DFT results

We ran PBE+U on CaNiAl3O7 [#67] and found that its net magnetization is 0.0 μB/atom. When TaPd6Sb [P4/mmm] is calculated with MACE-MPA-0 (machine-learned potential), the ΔEf is -0.4 eV per atom. We ran DFT (PBEsol) on ScPtNiCu [#47] and found that its ΔEf is -0.6 eV per atom. When Heusler MnNi2Sb (+1% uniaxial strain along [001]) is calculated with DFT-LDA, the DOS within ~0.2 eV of EF is 0.551 states/eV per atom, the mean Fermi speed is 4.425 10⁵ m/s, the spin polarization around the Fermi energy is -12.11 % and the highest spin moment of any atom is 3.771 Bohr magnetons.